Calculated properties

Crystal & Symmetry & Method & Result \\
\hline
Cu3SiSeS3 & Cm & r2SCAN & elastic modulus c44 45.1 GPa; elastic modulus c55 45.4 GPa; elastic modulus c66 17.9 GPa; elastic modulus c15 -0.7 GPa; elastic modulus c25 -0.8 GPa; elastic modulus c35 -2.0 GPa \\
LiBC₂O₄F₂·2H₂O & P2₁/c & r2SCAN+rVV10 & elastic modulus c11 39.6 GPa; elastic modulus c12 25.7 GPa; elastic modulus c13 9.0 GPa; elastic modulus c22 35.4 GPa; elastic modulus c23 10.6 GPa; elastic modulus c33 28.7 GPa \\
La₆CP₂S₃ & C2/m & r2SCAN+rVV10 & elastic modulus c44 78.8 GPa; elastic modulus c55 41.9 GPa; elastic modulus c66 36.6 GPa; elastic modulus c15 19.6 GPa; elastic modulus c25 -10.0 GPa; elastic modulus c35 -7.2 GPa \\
VCr4Ir5 & P4/mmm & r2SCAN & elastic modulus c11 441 GPa; elastic modulus c12 56.5 GPa; elastic modulus c13 189 GPa; elastic modulus c33 336 GPa; elastic modulus c44 180 GPa; elastic modulus c66 83.1 GPa \\